P(CH₃)₃ on η2-CuAl(001) with mixed Al/Cu termination (cell axes ordered b < c < a) was studied in rev-vdW-DF2, where its zero-point energy change on adsorption equals 0.04 eV, its net Bader charge on the adsorbate equals -0.10 e, its work function change on adsorption (one adsorbate per 1.23 nm²) equals -0.97 eV and its highest harmonic wavenumber of the adsorbate equals 3029 cm-1.

CH3 adsorbed on Al-terminated D023-ZrAl3(110) was studied in rev-vdW-DF2, where its zero-point energy change on adsorption equals 0.13 eV, its net Bader charge on the adsorbate equals -0.72 e, its work function change on adsorption (one adsorbate per 1.47 nm²) equals 0.09 eV and its highest harmonic wavenumber of the adsorbate equals 3000 cm-1.

NiI2 adsorbed on Al-terminated NiAl(100) was studied in rev-vdW-DF2, where its zero-point energy change on adsorption equals 0.02 eV, its net Bader charge on the adsorbate equals -2.34 e, its work function change on adsorption (one adsorbate per 1.0 nm²) equals 0.44 eV and its highest harmonic wavenumber of the adsorbate equals 204 cm-1.